Computed values

vdW-DF2 predicts that strontium calcium titanium nitride (SrCaTi2N4) (P4mm) has a hole effective mass (harmonic mean over directions) of 0.473 mₑ, a G_VRH of 36.93 GPa, a Young's modulus E in the Hill approximation of 100.5 GPa, a C11 of 161.5 GPa and a C12 of 150.5 GPa.
MACE-MPA-0 (machine-learned potential) gives intermetallic MoCo2 (Cmcm) (pressure: 20 GPa) an atomic volume of 11.2 Å3/atom.
PET-OMat-S+D3(BJ) (machine-learned potential) predicts that ordered Ga0.2Sc0.8N (Imm2) has a G_VRH of 47.71 GPa, a Young's modulus E in the Hill approximation of 129.3 GPa, a polycrystalline Poisson's ratio ν (Hill average) of 0.355, a polycrystalline longitudinal sound velocity of 7.408 km s⁻¹, a transverse wave speed c_T in a polycrystalline solid of 3.514 km s⁻¹ and a Debye temperature (elastic) of 491.5 K.
PBEsol predicts that sodium lithium silver iodide (NaLi2AgI4) (I-42m) (ε_[110] = -1.5%, uniaxial) has a wavenumber of the lowest-lying optical phonon at the Brillouin zone centre (negative if imaginary) of 31.64 cm^-1, a direction-averaged optical dielectric constant of 3.517 and a n_∞ (orientational average) of 1.875.
PET-OMAD-S (machine-learned potential) gives CaB2C2 (Pnnm) a formation energy of -0.24 eV atom⁻¹.
When unstrained NiAl (CsCl structure, Pm-3m) is measured, the band gap is 0 eV (metallic, no gap). WC gives B2 NiAl ([001], [110] shear strain component = +6.75%) a theoretical E_gap of 0.00 eV.
PBEsol gives intermetallic LaAu2ZnAl (I-4m2) an atomic volume of 20.5 Å3/atom.
r²SCAN gives La4N2S2Se (C2/m) a hole effective mass (harmonic mean over directions) of 1.052 mₑ.
PBEsol gives barium antimonide (Ba2Sb) (I4/mmm) (ε_[110] = -1.5%, uniaxial) an atomic volume of 40.6 Å3/atom.
PBEsol predicts that Cu2Ga2Te3Se (C2) has a G_VRH of 27.16 GPa, a Young's modulus E in the Hill approximation of 70.66 GPa, a maximum phonon frequency at Γ (simulation cell) of 222.7 cm^-1, an alloy formation enthalpy from the I-42d parent compounds CuGaSe2 and CuGaTe2 of 10.14 meV per atom, a polycrystalline Poisson's ratio ν (Hill average) of 0.301 and a polycrystalline longitudinal sound velocity of 4.003 km s⁻¹.
HSE06 predicts that Li2CdSiSe4 (I-42m) has an atomic volume of 23.9 Å3/atom.
HSE06 gives intermetallic Ta3Rh (Pm-3n) a formation energy of -0.44 eV atom⁻¹.
AM05 gives ordered Sr0.75Ca0.25S (Cmmm) an atomic volume of 26.0 Å3/atom.
r²SCAN predicts that strontium mercury phosphide (Sr2HgP2) (I4/mmm) (remark: without LO-TO splitting) has a highest-frequency Γ mode without LO–TO splitting of 349 cm^-1.
r2SCAN+D3(BJ)-ATM+SOC gives InGa5B2Sb8 (R3m) (ε_[11-20] = -3%, uniaxial) an atomic volume of 26.1 Å3/atom.
r2SCAN+SOC predicts that intermetallic Co2NiAl (P4/mmm) (pressure: 12 GPa) has a magnetic moment of 0.77 μ_B/atom.